DFT results

Calculations on an atomically thin sheet of monoclinic Hf2TiSe4Te2 (space group Cm) (N = 2 layers) with rVV10 yield a density of states within about 0.2 eV of the Fermi energy of 0.285 states/eV per atom.
Calculations on the (10-11) surface of DyAl2Si2 (space group P-3m1) (12.6 Å film) with SevenNet-0 (machine-learned potential) (remark: not the ground state) yield a surface energy σ of 0.68 J/m2.
Calculations on the (110) surface of Pb7S2Se2Te3 (space group P-1) (8.5 Å film) with HSE yield a valence band maximum below the vacuum level of 5.01 eV.
With GGA-PBEsol, we obtain for a neutral vacancy on the Se sublattice in monoclinic AgInSeO5 (space group C2/c) (32-atom supercell, elemental reference states) (remark: doubtful: two programs disagree under PBEsol) a formation energy E_f of 6.31 eV.
Calculations on Sb substituting for Si (4-fold site) in Ca2Ni4AlSi3 (space group C222) (1 in 9) with OFR2 (remark: doubtful: it includes the strain energy of another functional's geometry) yield an energy of substitution of 0.25 eV.
Calculations on the (110) surface of CoCu8 (space group I4/mmm) (10.6 Å film) with GGA-PBEsol yield a magnetic moment per atom of 0.13 μ_B/atom.
Calculations on a neutral vacancy on the Au sublattice (site 1 of 4) in tetragonal Mg2MnAu9 (space group P4/mmm) (24-atom supercell, elemental reference states) with r²SCAN yield a formation energy E_f of 0.68 eV.
With GGA-PBEsol, we obtain for a neutral Mg antisite on the Ag site (site 5 of 5) in tetragonal Ba2MgAg7 (space group P-4m2) (calculated in a cell of 30 atoms) a density of states within about 0.4 eV of the Fermi energy of 0.444 states/eV per atom.
With mBEEF, we obtain for cubic La4O (space group Pm-3m) a formation energy of -1.20 eV atom⁻¹.
With SOGGA, we obtain for tetragonal TiNi4P2 (space group P4_2/mnm) a density of states within about 0.4 eV of the Fermi energy of 0.767 states/eV per atom.
With HSE, we obtain for Sn substituting for Sb (site 3 of 3) in In2Al4As3Sb3 (space group P3m1) (1 in 12) a theoretical energy of the lowest unoccupied state relative to the highest occupied state of 0.000 eV.
Experiment gives SiO2 (P3221) a band gap of 9.0 eV (quartz, approximate). Calculations on α-quartz silicon dioxide (space group P3_221) with B3PW91 yield a theoretical largest energy gap near the Fermi level of 8.063 eV and a theoretical energy of the lowest unoccupied state relative to the highest occupied state of 8.063 eV.